First-principles data

When gaseous MoO2Cl2(AsH3)⁺ (doublet, cation of: (arsine)dichlorodioxomolybdenum) is calculated with ωB97X-D3(BJ), the smallest As-Mo-O angle is 25 degrees, the largest As-Mo-O angle is 81 degrees, the Cl-Mo-Cl angle is 112 degrees, the smallest Cl-Mo-O angle is 109 degrees, the largest Cl-Mo-O angle is 110 degrees and the O-Mo-O angle is 106 degrees.